First-principles data

Si [Fd-3m], ordered alloy with Ge substituting for 1 of 32 Si atoms, I-43m Si31Ge cell, zero net charge, (111)[11-2] shear deformation with all other strains free to relax by r²SCAN -> min. Si-Ge distance at max. stress (neighbors defined at zero strain) 2.39 Å, longest Si-Ge distance at maximum stress among pairs that are neighbours in the undeformed lattice 2.49 Å, shortest Si–Si bond length at peak stress among bonds present in the unstrained crystal 2.33 Å, max. Si-Si interatomic distance at max. stress (zero-strain neighbor list) 2.43 Å